Calculated properties

At the r2SCAN+rVV10 level, N2 adsorption on GaN(0001) covered by OH on 0.75 and H2O on 0.25 of the top Ga atoms (not dissociated, surface concentration 0.95E14 cm-2) (remark: the slab has an unscreened polarization field; the surface is metastable, as it has a lower form) shows a shortest hydrogen bond donated by surface O-H groups, H···N distance of 2.33 angstrom and a largest-magnitude change in N-N bond length on adsorption (signed) of 0.000 angstrom.